Computed values

| crystal | theory | remark | result |
|---|---|---|---|
| adsorbed MoOBr3 on Mo(111) | rev-vdW-DF2 | some starts fell apart, so it may be short-lived | shortest bond from adsorbate Mo to surface Mo 2.42 Å; shortest bond from adsorbate Br to surface Mo 2.57 Å; shortest bond from adsorbate O to surface Mo 2.04 Å; longest Mo-Br bond length within the adsorbate 2.84 Å; Mo-O bond length within the adsorbate 2.02 Å |
| MoO2(NH3)Cl2 adsorbed on Mo/N-terminated β-Mo2N(001) | rev-vdW-DF2 | - | shortest bond from adsorbate Mo to surface Mo 2.71 Å; shortest bond from adsorbate Cl to surface Mo 2.47 Å; shortest bond from adsorbate O to surface Mo 1.97 Å; Mo-Cl bond length within the adsorbate 2.54 Å; Mo-N bond length within the adsorbate 2.29 Å; N-H bond length within the adsorbate 1.02 Å |